compound	symmetry	case	functional	remark	direction-averaged residual resistivity per atomic percent in the dilute limit [μΩ cm per at.%]	dilute-limit defect resistivity per at.% for current along a [μΩ cm per at.%]	out-of-plane (c-axis) residual resistivity per at.%, dilute limit [μΩ cm per at.%]
hexagonal Zr4Al3	P6/mmm	C at a vacancy of Al near Al on Zr's site, in place of one Zr atom on the 2d site	r2SCAN + defect scattering theory	not checked against measurements; another form may be the real one	37.9	52.6	8.55